DFT results

[r²SCAN on r²SCAN+rVV10 geometries] gaseous cyclopentadiene (CpH), C atom (bonded to 2 H and 2 C), isolated molecule: ground-state Bader charge of C = 0.04 e, C Bader charge (core-hole state, incl. hole charge) = -1.12 e
[PBEsol on r²SCAN geometries] InSb (F-43m), glide on (111) with slip vector 1/6[11-2], in the glide set, under 3% compressive strain along the plane's normal, counting the work against that constant stress (remark: not checked against measurements): unstable stacking-fault energy, relaxed only along the normal = 993 mJ/m², generalized stacking fault energy (GSFE) at the end of the slip path, relaxed only normal to the fault plane = 40.8 mJ/m²
[LDA] charge-compensated Gd/Sc co-doped polar orthorhombic Hf₀.₅Zr₀.₅O₂ (Pca2_1) with Gd on 6.25% and Sc on 6.25% of cation sites and vacancies on 3.12% of O sites, stress-free, one quasi-random Hf14Zr14Gd2Sc2O62 cell (remark: not checked against measurements; the polar phase is strongly distorted): average ion-clamped dielectric constant ε_∞ = 5.22
[HSEsol] InGaZnO4 (P2/m), vacancy of O next to a vacancy of Zn, with its cations ordered, in its lowest form at each charge (remark: not checked against measurements): defect relaxation volume in charge state +2 at E_F = E_VBM = 2.7 Å3, V_rel (q = +2, E_F = CBM) = 10.0 Å3, slope of defect formation energy vs. (001) biaxial tensile strain, charge state +2, Fermi level at VBM = -39 meV/%, strain derivative of the defect formation energy under uniaxial tension along [100], charge state +2, Fermi level at the VBM = -80 meV/%
[harmonic transition-state theory on r²SCAN+rVV10//rev-vdW-DF2] dissociation of adsorbed CH₂C into adsorbed CHC and an adsorbed H atom on Si-terminated PtSi(011) (axes b < a < c) (remark: the same calculation in rev-vdW-DF2 missed its lab check on barriers; the surface itself rearranges): log10 of the forward rate constant in s⁻¹ at 200 °C = 6.5, log10 of the forward rate constant in s⁻¹ at 300 °C = 7.7, log10 of the forward rate constant in s⁻¹ at 400 °C = 8.5
[LDA on rescaled PBEsol geometries] Mo (Im-3m), [0-11] step (for a miscut toward (100)) on the (211) surface, unreconstructed, one layer high (remark: the same calculation in r2SCAN+rVV10 missed its lab check; depends on the convention for the terraces' area, here their perpendicular projection): line energy of an isolated step (extrapolated from terraces 4.5 to 15.4 Å wide) = 109.8 meV/Å
[r²SCAN+rVV10//rev-vdW-DF2] decomposition of surface-bound COH to OH* and a carbon adatom on Si-terminated C54 TiSi₂ (111) (remark: the same calculation in rev-vdW-DF2 missed its lab check): activation barrier relative to the adsorbed reactant = 0.27 eV
[HSE06] polar Pca2₁ phase of HfO₂ with 6.25 cat.% Er and compensating vacancies on 1.56% of O sites, stress-free, one quasi-random Hf30Er2O63 cell: one third of the trace of the static dielectric tensor at fixed strain = 20.9, ε_11^S (static, a = long axis) = 18.4, κ along b (static, fixed strain) = 22.1, static relative permittivity ε_r along the polar c-axis at constant strain = 22.1
[CCSD(T)//ωB97X-D3(BJ)] gaseous GaHMe, name: hydrido(methyl)gallium (remark: not checked against measurements): vertical ionisation energy (VIE) = 7.42 eV, adiabatic IP = 6.44 eV, VEA = 0.67 eV, adiabatic electron affinity = 1.07 eV, vertical electron detachment energy of the anion = 1.40 eV
[harmonic transition-state theory on rev-vdW-DF2] HF(ads) → F(ads) + H(ads) on Ir(211) with 14.6 F atoms per nm² preadsorbed, 1.09 nm² cell (remark: this method missed its lab check on clean surfaces' barriers; the layer has a lower arrangement that the search missed; the layer rearranges into a higher form than its reference, and a lower one may exist; only an estimate, as no saddle converged): log10 of the reactive sticking coefficient at 300 °C, neglecting site blocking by the layer = -14.0
[B2GP-PLYP-D3(BJ)//ωB97X-D3(BJ)] gas-phase ion-pair formation e⁻ + Hthd → (CH3)2CC(OH)CHC(O)C(CH3)3⁺ (rearranged) + CH3⁻ + e⁻, parent molecule: 2,2,6,6-tetramethyl-3,5-heptanedione (enol) (remark: not checked against measurements): E_th (thermochemical, 0 K) = 8.82 eV
[r²SCAN+rVV10] otherwise H-covered 4H-SiC(000-1) with bilayer steps, reaction Cl* + H* → HCl(g) (recombinative desorption) at two neighbouring atoms of a step's edge (Si-Cl and Si-H), 2.62 nm² cell (remark: not checked against measurements): reaction energy to the separated products = 4.14 eV
[DD-RSH-CAM] GeSi₃ (P-4m2), substitutional Er on the Ge site, an ordered alloy (remark: may be too deep; a charge may not be stable; a less sure level; this method missed its lab check; 4f levels left out): (+/0) level relative to the valence band maximum = 0.23 eV, (+/0) level's depth below the conduction band minimum = 0.66 eV
[RPBE-D3//r²SCAN+rVV10] atomic H adsorbed on hydroxylated bixbyite In2O3(111), with 3.4 bridging OH per nm², coverage 0.56 per nm² (remark: not checked against measurements; a self-trapped state could be lower; the gap nearly closes, so it's sensitive to the cell and method): adsorption energy, defined as E(adsorbate/surface) − E(surface) − E(free adsorbate) = -2.95 eV, adsorption energy relative to ½ H₂ = -0.66 eV
[HSE06 ΔSCF on r²SCAN geometries] In-Zn-O in the amorphous phase (In:Zn at. ratio 2:1), nearest metal to an H on metal at interstitial H (charge -1) (remark: not checked against measurements; a learned potential made the glass; without the cell's charged background, about 0.2 eV higher per unit of positive charge; most sites probably have a lower form): Zn 2p core-level shift (CLS) averaged over 4 Zn sites and referenced to the mean Zn binding energy in the defect-free film = -0.07 eV, minimum Zn 2p core-level binding-energy shift over 4 Zn sites (relative to the Zn mean in the defect-free film) = -0.31 eV, E_b(Zn 2p, highest of 4 Zn sites) − E_b(Zn 2p, defect-free film mean) = 0.16 eV
[r²SCAN on r²SCAN+rVV10 geometries] free-standing (100) slab of polar orthorhombic (Pca21) HfO₂ with 6 cation layers, polar axis c, 1×2 cell, bare, doped with 2 N for O and 1 O vacancy per 51 Å² cell, dopants in the second cation layer (remark: not checked against measurements): ΔE_sol (reactant NH₃, product H₂O) = 3.160 eV per N, doping-induced change in the vacuum level difference (dopant-side surface minus opposite surface) = 0.24 eV
[HISS] diamond cubic Si (Fd-3m), Zn on Si's site next to interstitial H, net spin 1 μB at charge 0 and 0 μB at charge -1 (remark: such values missed their lab check): E_rel (q = 0, from the q = -1 geometry) = 0.16 eV, Huang–Rhys factor for lattice relaxation after the charge-state change -1 → 0, evaluated in charge state 0 = 6.7, effective phonon frequency ħΩ for charge state 0 in the 0/-1 configuration coordinate diagram = 24 meV, E_rel (q = -1, from the q = 0 geometry) = 0.21 eV, Huang–Rhys factor for lattice relaxation after the charge-state change 0 → -1, evaluated in charge state -1 = 7.0, effective phonon frequency ħΩ for charge state -1 in the 0/-1 configuration coordinate diagram = 30 meV
[scalar-relativistic Hartree-Fock] an isolated pair of neutral Mn and Rh atoms, lowest electronic state found, relative to the separate atoms (remark: not checked against measurements): interaction energy ΔE_int at 0.25 Å = 11420.1 eV, interaction energy ΔE_int at 0.3 Å = 7370.1 eV, interaction energy ΔE_int at 0.35 Å = 4946.0 eV, interaction energy ΔE_int at 0.4 Å = 3447.7 eV, interaction energy ΔE_int at 0.45 Å = 2466.7 eV, interaction energy ΔE_int at 0.5 Å = 1813.1 eV
[r²SCAN molecular dynamics] α-cristobalite SiO2(101) with 4.9 OCH3 per nm², recoil ejection of O(CH3) from the surface, kick along the outward normal to the group O(CH3) as a whole, which has 1 O-Si bond to the surface and whose O lies 1.83 Å below the highest atom, 1.63 nm² cell at 0 K, one trajectory after a recoil of 7.224 eV: magnetization integrated over the atomic spheres of the O(CH₃) at 177.69 fs = 0.79 Bohr magnetons
[r²SCAN] •Ga≡N3 defect near the interface of SiO₂ on polar-face GaN, 0.7 Å into the GaN from interface 1, the Ga face, (0001), of GaN against SiO2, total charge 0, reaction: among the atoms of Ga• + HF, a step that breaks Ga-O, Ga-F, Ga-O and O-H and forms Ga-F and H-H (remark: one path at one site in one model; a more direct path may be much lower; may include a change elsewhere in the stack; the start was held apart, and is no minimum; more than one step, with one saddle converged; the path dips below its start; the start differs between HSE06 and r2SCAN; only H's modes are counted; not checked against measurements): ZPE correction to the forward barrier (H) = -0.188 eV, ΔZPE of the forward barrier for D = -0.133 eV, zero-point shift of the backward barrier, protium = -0.155 eV, zero-point energy correction to the reverse barrier for deuterium = -0.110 eV, ΔE_ZPE (reaction, H) = -0.033 eV, ΔZPE of reaction for D = -0.023 eV
[HSE06 on r²SCAN+rVV10 geometries] polar orthorhombic phase (Pca21) of bulk Hf₀.₅Zr₀.₅O₂, ordered alloy, at -1% biaxial strain in its (001) plane (remark: not checked against measurements): calculated bandgap energy = 5.8 eV
[HSE06-D3(BJ)//r²SCAN+rVV10] β-Si3N4(0001) with 6.0 Si-H and 6.0 NH per nm², (dimethylamino)trimethylsilane adsorbed, 1.50 nm² cell (remark: not checked against measurements): non-dissociative adsorption energy (negative if bound) = -0.69 eV
[HSE06+rVV10 on r²SCAN+rVV10 geometries] one Pd atom on free-standing monolayer 1H-MoSe2 with one Mo vacancy (remark: not checked against measurements; leaving the opening costs more): E_b for penetration through the sheet, from the landing site = 0.08 eV
[TASK] O_i near the a-SiO₂/a-InGaZnO₄ interface, 1.6 Å into the amorphous SiO2 from interface 2, bonded to 2 O at charge +2, bonded to 2 Si at charge -2 (remark: one site in one model; the defect moves or rebonds away from this site; not converged with the cell's size; the same calculation in HSE06 missed its lab check): effective correlation energy U_eff at charge state -1 = -0.03 eV